First-principles data

HISS gives the Si–Al complex (Si_N–Al_Si) in β-trisilicon tetranitride (space group P6₃/m) (3-coordinate N site, mean N–Si bond length 1.73 Å, spin-only moments 0 μB (charge +2) and 1 μB (charge +1)) (remark: it has rearranged away from the named sites; one charge is never the lowest (negative U); such values missed their lab check) an E(q = +2, Req of q = +1) − E(q = +2, Req of q = +2) of 1.85 eV, a Huang–Rhys factor S for relaxation in charge state +2 from the geometry of charge state +1 of 43, an effective phonon energy ħΩ in charge state +2, along the +2/+1 configuration coordinate of 40 meV, an E(q = +1, Req of q = +2) − E(q = +1, Req of q = +1) of 1.80 eV, a Huang–Rhys factor S for relaxation in charge state +1 from the geometry of charge state +2 of 54 and an effective phonon energy ħΩ in charge state +1, along the +2/+1 configuration coordinate of 30 meV.
DD-r²SCAN gives S on O's site next to interstitial H in beta-Ga2O3 (space group C2/m) (on the O site with 3 Ga neighbours at a mean 1.91 Å, net spin 0 μB at charge +3 and 1 μB at charge +2) (remark: a lower electronic state was found; one charge is never the lowest (negative U); the pair isn't bound at some charges; from an extrapolated curve; such values missed their lab check) an E(q = +2, Req of q = +3) − E(q = +2, Req of q = +2) of 2.81 eV.
r²SCAN gives the H–O complex (Hᵢ–O_N) in gallium mononitride (total magnetic moment 0 μB for q = +2 and 1 μB for q = +1, metastable configuration at q = +2) (remark: one charge is never the lowest (negative U); the pair isn't bound at some charges; such values missed their lab check) an E(q = +2, Req of q = +1) − E(q = +2, Req of q = +2) of 1.01 eV, a Huang–Rhys factor S for relaxation in charge state +2 from the geometry of charge state +1 of 38, an effective phonon energy ħΩ in charge state +2, along the +2/+1 configuration coordinate of 24 meV, an effective phonon energy ħΩ in charge state +1, along the +2/+1 configuration coordinate of 23 meV and an emission linewidth at 0 K for hole capture by the +1 charge state of 0.42 eV.
DD-r²SCAN predicts that a Pb-on-Zr substitution in monoclinic zirconium(IV) oxide (space group P2₁/c) (μ_tot(q = +1) = 1 μB, μ_tot(q = 0) = 0 μB) (remark: from an extrapolated curve; such values missed their lab check) has an E(q = +1, Req of q = 0) − E(q = +1, Req of q = +1) of 1.15 eV and a Huang–Rhys factor S for relaxation in charge state +1 from the geometry of charge state 0 of 31.